Simulation summary

formula & symmetry & system & theory & result \\
\hline
ordered MoS$_{0.5}$Te$_{1.5}$ & - & tellurium-site bismuth (BiTe) (site 2 of 3) in a sheet, 1 of 18 replaced & r2SCAN+D3(BJ)-ATM & calculated widest gap near the Fermi level 1.005 eV; calculated gap between filled and empty levels 0.000 eV \\
WO$_2$Cl$_2$ & No. 9 & nanosheet, thickness of 2 layers & r²SCAN & ionization energy 8.37 eV \\